Calculated properties

| crystal | case | functional | remark | Dy segregation energy from the middle of the slab, negative values favourable [eV per Dy] |
|---|---|---|---|---|
| isolated slab with 6 metal-atom layers built from bulk P21/c ZrO₂ in the (1̄11) orientation | bare slab, 2 Dy_Zr + 1 V_O per 44 Å² cell, Dy in the topmost cation layer | r²SCAN on r²SCAN+rVV10 geometries | the same calculation in r2SCAN+rVV10 missed its lab check | -0.960 |